RbBC [P63/mmc] / vdW-DF3-opt1 / density of states within about 0.2 eV of the Fermi level: 0.071 states/eV per atom
Cs2LiCdF6 [I4/mmm] / DFT (LDA) (remark: doubtful: the average over energy may be far from the value at the Fermi level itself, and can even change the other way) / density of states within about 0.2 eV of the Fermi level: 0.835 states/eV per atom